Simulation summary

When I4/mmm Sr4As2O(110) on P-3m1 Mg3Sb2(10-11) is calculated with r2SCAN+rVV10 with HSE06 band edges, the valence offset (film less substrate) is -0.86 eV and the conduction offset (film less substrate) is 0.37 eV.
When PtSi (011)/Co₂Si (100) is calculated with r2SCAN+rVV10, the work of separation is 3.69 J/m², the shortest distance across is 2.20 Å and the contact potential is 1.01 eV.
We ran r2SCAN+rVV10 with HSE06 band edges on single-layer GeS supported on Ti (101̄1) (remark: the sheet didn't stay whole; this method failed a lab check: a barrier's change between two contacts, against spectra) and found that its electron barrier is 1.22 eV and its hole barrier is 1.18 eV.
When crystalline Zr3MoN4 on amorphous HfSiO4 with 7 O/nm² between them is calculated with DFT-r2SCAN (remark: a learned potential made the glass; this method failed its lab check), the effective work function is 4.785 eV.
We ran r2SCAN+rVV10 on Cu₂GeSe₃ (010)/MgAs₄ (100) and found that its work of separation is 0.69 J/m², its shortest distance across is 2.32 Å and its interface dipole is 0.33 eV.
When LaGaO3/PbZr0.5Ge0.5O3 on PbZr0.5Ge0.5O3(001) is calculated with a dielectric-dependent hybrid + spin-orbit coupling, the hole barrier from the first layer into the second is -0.856 eV, the computed first layer's gap is 5.473 eV and the computed second layer's gap is 3.348 eV.
We ran r2SCAN+rVV10 with HSE06 band edges on Fd-3m ZnGa2O4(110) on F-43m SiC(110) and found that its valence offset (film less substrate) is -1.67 eV and its conduction offset (film less substrate) is 0.53 eV.
We ran r2SCAN+rVV10 with HSE06 band edges on MgTe₂ (100) covered by AgYTe₂ (001) and found that its valence offset (film less substrate) is 0.26 eV and its conduction offset (film less substrate) is -0.04 eV.
When Ti₂Pd₃ on ZnTe (001) is calculated with DFT-r2SCAN, the interface energy is 0.66 J/m².
When P42/nmc HfO2(001) on F-43m TiNiSn(100) is calculated with r2SCAN+rVV10, the work of separation is 1.59 J/m², the shortest distance across is 1.92 Å and the interface dipole is 0.10 eV.
We ran r2SCAN+rVV10 with HSE06 band edges on Ba₄Sb₂O (001) covered by AlGaN₂ (100) [wurtzite (11-20)] and found that its valence offset (film less substrate) is -2.67 eV and its conduction offset (film less substrate) is 0.77 eV.
We ran r2SCAN+rVV10 on single-layer WSi₂N₄ supported on TiTe₂ and found that its unrelaxed work of separation is 0.280 J/m², its spacing is 3.572 Å, its work function of the contact is 5.025 eV and its change of vacuum level on adding the sheet is -0.168 eV.
When the In₀.₅₆₂₅Al₀.₄₃₇₅As₀.₃₇₅P₀.₆₂₅/CdSe₀.₅S₀.₅ heterojunction on a (110) InP substrate is calculated with HSE06 + spin-orbit coupling (remark: this method failed a lab check: barrier for electrons), the electron barrier from the first layer into the second is -0.545 eV.
When Ti₂InN (101̄0)/ZrSiO₄ (110) is calculated with r2SCAN+rVV10 (remark: this method failed a lab check: work of separation), the work of separation is 0.84 J/m².
We ran DFT-r2SCAN on YCu₂ on H-terminated diamond (111) and found that its interface energy is 0.14 J/m².
When MgTe₂O₅ (110)/Te (101̄0) is calculated with r2SCAN+rVV10, the work of separation is 0.29 J/m², the shortest distance across is 3.26 Å and the interface dipole is 0.35 eV.